Computed values

[010]-axis (301) symmetric tilt GB in rutile-structured SnO2 / HSE06 (remark: not checked against measurements) / grain boundary energy per unit area: 0.358 J m⁻²
the Σ51 (551)[1-10] symmetric tilt grain boundary in rock-salt ZrN / RPBE (remark: not checked against measurements) / grain boundary energy per unit area: 1.781 J m⁻²
Σ5 (740)/(810)[001] asymmetric tilt grain boundary in fcc Al / r2SCAN (remark: this method missed its lab check) / grain boundary energy per unit area: 0.666 J m⁻² / interface excess volume per area: 0.44 angstrom
asymmetric 44.4° grain boundary (1 -11 5)/(-1 -1 1) (Σ21) in fluorite NiSi2 / r2SCAN (remark: not checked against measurements) / grain boundary energy per unit area: 1.02 J m⁻²
(33-61)[1-100] symmetric tilt GB in hcp Ru / r2SCAN (remark: this method missed its lab check) / grain boundary energy per unit area: 1.679 J m⁻² / interface excess volume per area: 0.22 angstrom
the Σ9 (110) twist grain boundary in fcc Cu / r2SCAN (remark: this method missed its lab check) / grain boundary energy per unit area: 1.054 J m⁻² / interface excess volume per area: 0.23 angstrom
asymmetric 105° grain boundary (-1 -7 0)/(0 0 1) in C49 ZrSi2 / PBEsol (remark: not checked against measurements) / grain boundary energy per unit area: 0.66 J m⁻²
Σ27 (115)[1-10] symmetric tilt grain boundary in CsCl-type NiAl / PBEsol (remark: not checked against measurements) / grain boundary energy per unit area: 1.112 J m⁻²